Formula	Space group	System	Theory	Density of states within about 0.2 eV of the Fermi level [states/eV per atom]
NiCu2Zn3	P4/mmm	(101) surface, 10.4 Å film	GGA-PBEsol	0.350
Ti3Nb2	I4/mmm	(001) surface, 7.3 Å film	WC	2.098
monoclinic Pt7Ag4	C2/m	(001) surface plane, 13.4 Å film	r2SCAN+SOC	0.803
Ba5AgZn4	P4/mmm	(110) surface, 8.5 Å film	r²SCAN	0.963